Computed values

With harmonic transition-state theory on optB88-vdW//rev-vdW-DF2, we obtain for the reaction CO* → C* + O* on Al/Sc-terminated Al3Sc(111) (remark: the same calculation in rev-vdW-DF2 missed its lab check on barriers; an adsorbed atom has sunk below the surface; no saddle, as the path falls straight to the products) a log10 of the reverse rate constant in s⁻¹ at 300 °C, per site at unit coverages of -12.4.
Calculations on the reaction N2H4* + Cl* → NH2NH* + HCl* on Rh(111) precovered with 4.0 Cl per nm² (1.01 nm² cell) with harmonic transition-state theory on optB88-vdW//rev-vdW-DF2 (remark: the same calculation in rev-vdW-DF2 missed its lab check on clean surfaces' barriers; an adsorbed state may be short-lived) yield a log10 of the reverse rate constant in s⁻¹ at 300 °C, per site at unit coverages of 11.1.